Ge(100)-(2×1) with one OH and one H on each dimer, all OH on the same side of the dimer row, after replacing 3.1 OH per nm² by F, reaction OH(surface) + 1/2 F2(g) → F(surface) + 1/2 O2(g) + 1/2 H2(g), 1.28 nm² cell by RPBE//r2SCAN+rVV10 (remark: r2SCAN+rVV10 missed its lab check on metals) -> mean energy of reaction for building up this coverage from zero -0.66 eV
initially clean Ru(10-10) after adsorption of 8.7 H atoms per nm², reaction H(g) → H(surface), 0.92 nm² cell by RPBE//r2SCAN+rVV10 (remark: r2SCAN+rVV10 missed its lab check; its electronic state is in doubt; r2SCAN+rVV10's magnetism here may be an artefact) -> mean energy of reaction for building up this coverage from zero -2.73 eV